Simulation summary

Compound; Symmetry; Case; Functional; Remark; Theoretical shear strength at the first true-stress peak [GPa]
BaF2; Fm-3m; fluorite-type structure, in shear on (001) along [110], other stresses relaxed; RPBE; "the same calculation in r2SCAN missed its lab check; in r2SCAN an instability sets in before the peak"; 3.11